According to r2SCAN with HSE06 band edges, Cl on O's site in YBiO3 in R3c (in the growth that favours it most) (remark: further charges may be stable) has a formation energy at the VBM for charge state +1 of 0.14 eV. According to r2SCAN with HSE06 band edges, C on the O site in Y3CuO6 in P-1 (Wyckoff site 2i, x = 0.15, y = 0.29, z = 0.39) (remark: further charges may be stable) has a spectral width of the emission at T = 300 K (h⁺ capture, initial q = +1) of 0.48 eV. At the PBE0 level, a F interstitial defect complexed with Sr on the Hf site in m-HfO2 (remark: Sr_Hf–F_i(-1) can rearrange into a lower defect; the host may rearrange around Sr_Hf–F_i(-1); Sr_Hf–F_i can rearrange into a lower defect; the host may rearrange around Sr_Hf(0); F_i can rearrange into a lower defect) shows an association energy (positive if bound) for Sr_Hf^0 + F_i^-1 -> (Sr_Hf-F_i)^-1 of 2.42 eV. According to r2SCAN, a (1 1 0)-oriented surface of Hg2GeSiP4 in I-4 (terminated by P over HgGe, from the bulk band edges) has a valence band maximum below the vacuum level of 5.22 eV. According to r2SCAN, a (0 1 0)-oriented surface of NbV2S in Cmcm (terminated by S over 2 V) has a surface formation energy of 1.99 J/m2. At the r2SCAN+rVV10 with HSE06 band edges level, Na on the W site in 2H-WS2 in P6_3/mmc (growth conditions giving the lowest defect formation energy) (remark: further charges may be stable) shows a formation energy at the VBM for charge state 0 of 4.45 eV, a formation energy at the VBM for charge state -1 of 4.71 eV, a formation energy at the VBM for charge state -2 of 5.67 eV and a formation energy at the VBM for charge state -3 of 7.21 eV. At the r2SCAN+rVV10 with HSE06 band edges level, a Se antisite on the Mo site in 3R-MoSe2 shows a number of singly occupied orbitals in the +1 charge state of 1, a number of singly occupied orbitals in the 0 charge state of 0.00, a number of singly occupied orbitals in the -1 charge state of 1 and a number of singly occupied orbitals in the -2 charge state of 0.00. According to r2SCAN, a (1 1 1)-oriented surface of CrGe in P2_13 (terminated by a half layer of Ge over 3 Cr) has a work function of 4.21 eV. At the r2SCAN with HSE06 band edges level, interstitial H in Mg2SnGeP4 in I-4 (in the growth that favours it most) shows a formation energy at the VBM for charge state +1 of 0.38 eV, a formation energy at the VBM for charge state 0 of 2.18 eV and a formation energy at the VBM for charge state -1 of 3.25 eV. At the r2SCAN level, the (350) surface of BaCu8P4 in I4/m (ending in BaCu2 (out of BaCu4) over 2 P (out of Cu2P2), 2 Cu (out of Cu2P2), BaCu2 (out of BaCu4) and Cu2P2 and, on the other side, ending in 2 Cu (out of BaCu4) over 2 P (out of Cu2P2), 2 Cu (out of Cu2P2), 2 Cu (out of BaCu4) and Cu2P2) shows an average surface formation energy of 1.22 J/m2 and a half the trace of the mean surface stress tensor (tensile positive) of -0.1 N/m. At the r2SCAN level, a (01-12)-oriented surface of Co4GaGe3 in R3 (terminated by Ge over CoGe and, on the other side, terminated by Ga over CoGe) shows an average surface formation energy of 1.41 J/m2 and a half the trace of the mean surface stress tensor (tensile positive) of 3.6 N/m. According to r2SCAN, Ti on the Hf site complexed with Al on the Hf site in HfZrO4 in Pc (long-range-ordered alloy) (remark: Al_Hf–Ti_Hf(+1) can rearrange into a lower defect; Al_Hf–Ti_Hf can rearrange into a lower defect; the host may rearrange around Al_Hf–Ti_Hf(+1)) has an association energy (positive if bound) for Al_Hf^0 + Ti_Hf^+1 -> (Al_Hf-Ti_Hf)^+1 of 0.24 eV.